Calculated properties

| compound | system | theory | remark | result |
|---|---|---|---|---|
| m-phase HfO2(001) film between TiN(111) contacts | interstitial N (1.4 Å outside the electrode's outer plane; nearest its centre are N at 0.0 Å, Ti at 2.1 Å and Hf at 2.1 Å) in a stack | PBEsol on r²SCAN geometries | atoms' shifts narrowly missed their lab check; one small model of the interface | initial-state O 1s core-level shift (CLS) in binding energy due to the defect for a single atom at 2.8 Å from its centre (lower in value of 2 inequivalent sites there) -0.17 eV; change in O 1s binding energy on introducing the defect (initial-state model, single atom, higher in value of 2 kinds of site 2.8 Å from the defect centre) 0.04 eV; defect-induced initial-state ΔEB(O 1s) for one atom at a distance of 2.9 Å from the defect center -0.05 eV; defect-induced initial-state ΔEB(N 1s) for one atom at a distance of 3.0 Å from the defect center 0.02 eV; defect-induced initial-state ΔEB(O 1s) for one atom at a distance of 3.0 Å from the defect center -0.10 eV; defect-induced initial-state ΔEB(Hf 4f) for one atom at a distance of 3.1 Å from the defect center 0.16 eV |
| amorphous SiO2 on amorphous InGaZnO4 | interstitial O (charge 0; 3.2 Å into the amorphous InGaZnO4 from the interface; nearest its centre are O at 0.0 Å, O at 1.5 Å and In at 2.2 Å) in a stack | PBEsol on HSE06 geometries | atoms' shifts narrowly missed their lab check; one small model of the interface; includes a wider rearrangement of the stack | defect-induced initial-state ΔEB(O 1s) for one atom at a distance of 2.9 Å from the defect center -0.05 eV; defect-induced initial-state ΔEB(O 1s) for one atom at a distance of 3.0 Å from the defect center -0.01 eV; initial-state O 1s core-level shift (CLS) in binding energy due to the defect for a single atom at 3.1 Å from its centre (lower in value of 2 inequivalent sites there) -0.23 eV; change in O 1s binding energy on introducing the defect (initial-state model, single atom, higher in value of 2 kinds of site 3.1 Å from the defect centre) -0.01 eV; defect-induced initial-state ΔEB(In 3d) for one atom at a distance of 3.1 Å from the defect center -0.33 eV; initial-state O 1s core-level shift (CLS) in binding energy due to the defect for a single atom at 3.2 Å from its centre (lower in value of 2 inequivalent sites there) -0.30 eV |